Calculated properties

the (10-11) HfTi6Sn4 surface (space group R-3m) (TiSn termination above Hf and, on the other side, Sn termination above 2 Ti) was studied in r2SCAN meta-GGA, where its average surface formation energy equals 1.56 J m-2 and its tensile surface stress averaged over both faces and all in-plane directions equals 1.5 N/m.
the (100) C8HN4O2Rb surface (space group P21/c) (a half-occupied layer of OH termination above a half-occupied layer of RbCN2, a half-occupied layer of CN, a half-occupied layer of C, a half-occupied layer of CO, a half-occupied layer of CN, a half-occupied layer of C, a half-occupied layer of C, a half-occupied layer of CN, a half-occupied layer of CO, a half-occupied layer of C, a half-occupied layer of CN, a half-occupied layer of RbCN2, a half-occupied layer of OH and OH, from the bulk band edges) was studied in r2SCAN+rVV10, where its E_vac − E_VBM equals 5.5 eV.